Q: What does r²SCAN give for Ba2CaO6Pd in Fm-3m, no. 225?
A: The field gradient Vzz (Ba) is 0.00 ×10²¹ V/m², the field gradient Vzz (Ca) is 0.00 ×10²¹ V/m², the field gradient Vzz (Pd) is 0.00 ×10²¹ V/m², the field gradient Vzz (O) is 8.79 ×10²¹ V/m², the field gradient's asymmetry (O) is 0.00 and the quadrupole coupling size (O) is 5.44 MHz.

Task: estimate the r2SCAN+U+rVV10 result for I8Na3Tl3V in R-3m, no. 166.
Answer: field gradient Vzz (V) -0.025 ×10²¹ V/m², field gradient's asymmetry (V) 0.05, quadrupole coupling size (V) 0.031 MHz and highest NQR line (V) 0.007 MHz

Task: estimate the r²SCAN result for Cu2MgSe2 in Pnnm, no. 58.
Answer: field gradient Vzz (Cu) 1.59 ×10²¹ V/m², field gradient's asymmetry (Cu) 0.22, quadrupole coupling size (Cu) 8.45 MHz, highest NQR line (Cu) 4.26 MHz, field gradient Vzz (Mg) -1.28 ×10²¹ V/m² and field gradient's asymmetry (Mg) 0.20

Task: estimate the r²SCAN result for GeLa2O4Se in Pbcm, no. 57.
Answer: field gradient Vzz (Ge) 6.20 ×10²¹ V/m², field gradient's asymmetry (Ge) 0.13, quadrupole coupling size (Ge) 29.4 MHz, highest NQR line (Ge) 4.89 MHz, field gradient Vzz (Se) -3.10 ×10²¹ V/m² and field gradient's asymmetry (Se) 0.75

Task: estimate the r2SCAN+U result for Br6KRbU in P-31c, no. 163.
Answer: field gradient Vzz (Rb) 0.93 ×10²¹ V/m², field gradient's asymmetry (Rb) 0.00, quadrupole coupling size (Rb) 2.99 MHz, highest NQR line (Rb) 1.50 MHz, field gradient Vzz (K) 0.66 ×10²¹ V/m² and field gradient's asymmetry (K) 0.00

Q: What does r²SCAN give for GaKP2S7 in C2, no. 5?
A: The field gradient Vzz (K) is 1.34 ×10²¹ V/m², the field gradient's asymmetry (K) is 0.51, the quadrupole coupling size (K) is 1.95 MHz, the highest NQR line (K) is 1.02 MHz, the field gradient Vzz (Ga) is -2.13 ×10²¹ V/m² and the field gradient's asymmetry (Ga) is 0.16.

Task: estimate the r2SCAN+U result for F8Rb3W in Cmc21, no. 36.
Answer: field gradient Vzz (W) 41.7 ×10²¹ V/m² and field gradient's asymmetry (W) 0.02

Task: estimate the r²SCAN result for AlFeNb in Imma, no. 74.
Answer: field gradient Vzz (Al) 1.54 ×10²¹ V/m², field gradient's asymmetry (Al) 0.75, quadrupole coupling size (Al) 5.45 MHz and highest NQR line (Al) 1.50 MHz